Q: What does PET-OMAD-S (machine-learned potential) give for Ga4 N1 Sb3 in No. 38?
A: The mean atomic volume is 24 A^3/atom.

Q: What does GGA-PBE give for ScAlO3 in R32 (-2.4% uniaxial strain along [0001])?
A: The length of lattice vector a is 5.138 Å, the unit-cell parameter c is 13.39 Å, the crystal density is 3.903 g/cc, the mean nearest-neighbour (NN) spacing is 1.968 Å, the min. Sc–1NN distance is 2.023 Å and the longest Sc–X distance (X = first-shell neighbor) is 2.212 Å.
Measurements on unstrained ScAlO3 (perovskite, Pnma) find a density of 4.28 g/cm³.

Q: What does GGA-PBE give for Al2 O6 Sc1 Y1 in No. 164 (+1% biaxial strain in the (10-10) plane)?
A: The direction-averaged hole mass mh (harmonic mean) is 1.224 m_e, the strain energy per atom is 1.871 meV per atom and the ⟨σ∥⟩ (tension positive) is 2.844 GPa.

Task: estimate the rev-vdW-DF2 result for Ge7 S2 Se6 Sn1 in No. 6 (-0.8% biaxial strain in the (001) plane).
Answer: length of lattice vector a 4.320 Å, cell parameter along the b axis 3.855 Å, unit-cell parameter c 22.18 Å, crystal density 5.237 g/cc, mean nearest-neighbour (NN) spacing 2.554 Å and min. Sn–1NN distance 2.672 Å

Q: What does GGA-PBEsol give for Cu2ZnSnS4 in I-4 (+4.5% shear strain between [001] and [110])?
A: The strain energy per atom is 5.371 meV per atom and the stress in shear is 1.953 GPa.

Task: estimate the PET-OMAD-S (machine-learned potential) result for Ga2 Se1 Te3 Tl2 in No. 63.
Answer: polycrystalline shear modulus in the Voigt-Reuss-Hill approximation 15.28 GPa, E_VRH 38.46 GPa, maximum zone-centre phonon frequency ω_max of the modelled cell 233.8 1/cm, E − E(Fmm2 ordering) -1.243 meV per atom, Voigt-Reuss-Hill Poisson ratio ν_VRH 0.259 and longitudinal wave velocity of the polycrystalline aggregate 2.527 km/s

Task: estimate the GGA-PBE result for GeSi2 in I-4m2.
Answer: lowest optical phonon frequency at Γ (imaginary shown as negative) 98.59 1/cm

Q: What does PBE0 give for InAl2Sb3 in P3m1 (+1% uniaxial strain along [1-100])?
A: The calculated minimum direct band gap is 1.683 eV.